amorphous Si3N4 with 4.3 NH2 and 4.3 NH per nm², reaction Ru(chd)(CO)3 → RuC9H8O3(NH2)* (in which the surface's Si-N bond parts, with what it took from the surface in brackets; Ru(chd)(CO)3 = tricarbonyl(1,3-cyclohexadiene)ruthenium), 1.16 nm² cell by r2SCAN+rVV10 (remark: its edge-sharing tetrahedra may be unusually reactive; one patch of a glass that a learned potential made; the slab has a lower form) → final-state (FS) bond length of the new O–Si bond 1.67 angstrom, final-state (FS) bond length of the new C–N bond 1.33 angstrom
amorphous SiO2 with 4.1×10¹⁴ OH/cm², reaction C3H9OSi* + H* → C3H10OSi at a full inhibitor layer of hexamethyldisilazane (bound by SiMe3(NHSiMe3) + H* → SiC3H9* + SiC3H11N; 2.8 per nm²), lateral cell area: 1.45 nm² by r2SCAN+rVV10 (remark: one patch of a glass that a learned potential made; the slab has a lower form) → final-state (FS) bond length of the new O–Si bond 1.64 angstrom
otherwise H-covered 4H-SiC(000-1) with bilayer steps, reaction H2O(g) → OH* + H* (dissociative adsorption) at two neighbouring atoms of a step's edge (bare Si and bare Si), 2.62 nm² cell by r2SCAN+rVV10 → formed O-Si bond length in the final state (FS) 1.67 angstrom, formed H-Si bond length in the final state (FS) 1.49 angstrom
dimerized Si(100)-(2×1) surface saturated with one H atom per dimer atom, reaction Si-H* + Hacac → Si-acac* + H2 (Hacac = acetylacetone (enol)), lateral cell area: 1.18 nm² by r2SCAN+rVV10 → final-state (FS) bond length of the new O–Si bond 1.80 angstrom